Computed values

r2SCAN+D3(BJ) gives ordered TiTaSe3.5Te0.5 in Pm a ρ_calc of 6.951 g cm⁻³, a mean nearest-neighbor separation of 2.580 Å, an a of 6.127 Å, a unit-cell edge length b of 3.527 Å, a unit cell dimension c of 12.58 Å and a lattice parameter β (conventional cell) of 90.07 degrees.
r²SCAN gives Ag2ZnSnS4 in P-42c an average volume per atom of 22.9 Å3/atom.